Computed values

An O atom (bonded to 2 Ga and 2 Zn; to 2 Ga and 1 Zn without the defect; 3.42 Å from the defect) at an O vacancy holding two H (charge +2; as one H on metal and a hydroxyl; the missing O was bonded to 2 Ga and 2 Zn; nearest metals Ga at 1.8 Å, Zn at 2.2 Å, Ga at 2.3 Å, Zn at 2.5 Å and Ga at 3.2 Å) in amorphous Ga-Zn oxide (Ga:Zn = 5:1) was studied in HSE06 on r²SCAN geometries (remark: such values missed their lab check; a learned potential made the glass), where its NQCC C_Q for ¹⁷O equals -2.94 MHz.